trigonal Hf₂CrN₃ [P3̄m1] ((0001) biaxial strain, ε = +3%) was studied in PBE+rVV10L, where its density of states within about 0.2 eV of the Fermi level equals 0.343 states/eV per atom, its spin polarisation near the Fermi level equals -28.63 %, its largest spin moment on one atom equals 1.687 μB, its energy relative to the unstrained cell equals 26.03 meV/atom and its mean in-plane stress, positive in tension equals 12.60 GPa. Within optB88-vdW, trigonal HfTi₂N₃ [P3̄m1] (+1.6% biaxial strain parallel to (112̄0), zero out-of-plane strain) is found to have a density of states within about 0.2 eV of the Fermi level of 0.372 states/eV per atom.